{"formula": "ReSiB", "sg": "#107", "case": "(110) face", "xc": "DFT (r2SCAN)", "work function φ [eV]": 4.55}
{"formula": "CuMg₅Sn₁₁TaO₃₀", "sg": "#8", "case": "(010) face", "xc": "DFT (r2SCAN)", "work function φ [eV]": 4.21}
{"formula": "Cs₂AuH₂", "sg": "#166", "case": "(011̄8) face", "xc": "r2SCAN+rVV10", "work function φ [eV]": 1.53}
{"formula": "CsSrRu₄As₄", "sg": "#123", "case": "(001) face", "xc": "DFT (r2SCAN)", "work function φ [eV]": 0.82}
{"formula": "Nb3V", "sg": "Fm-3m", "case": "(310) surface", "xc": "r2SCAN+rVV10", "work function φ [eV]": 3.80}
{"formula": "YSc2O4", "sg": "Cmcm", "case": "(001) surface", "xc": "DFT (r2SCAN)", "work function φ [eV]": 3.64}
{"formula": "ErScNi", "sg": "#62", "case": "(210) face, non-spin-polarized", "xc": "DFT (r2SCAN)", "work function φ [eV]": 3.40}
{"formula": "Nb₂PSe₂", "sg": "#11", "case": "(201̄) face", "xc": "DFT (r2SCAN)", "work function φ [eV]": 4.89}
{"formula": "CrAs", "sg": "#194", "case": "(112̄4) face", "xc": "DFT (r2SCAN)", "work function φ [eV]": 4.59}
{"formula": "Co₂ZrGe", "sg": "#225", "case": "(210) face", "xc": "DFT (r2SCAN)", "work function φ [eV]": 3.86}
{"formula": "TiTa₃Si₂", "sg": "#22", "case": "(130) face", "xc": "DFT (r2SCAN)", "work function φ [eV]": 4.45}
{"formula": "LaRuGe", "sg": "#14", "case": "(100) face", "xc": "DFT (r2SCAN)", "work function φ [eV]": 2.63}
{"formula": "HgCd₂", "sg": "#164", "case": "(011̄1) face", "xc": "r2SCAN+rVV10", "work function φ [eV]": 4.08}
{"formula": "Sc₅Ir₄Ga", "sg": "#65", "case": "(041) face", "xc": "DFT (r2SCAN)", "work function φ [eV]": 3.46}
{"formula": "NbNiAl", "sg": "#216", "case": "(110) face, non-spin-polarized", "xc": "DFT (r2SCAN)", "work function φ [eV]": 4.16}
{"formula": "Ti₅C₄O₂", "sg": "#164", "case": "(0001) face", "xc": "DFT (r2SCAN)", "work function φ [eV]": 5.97}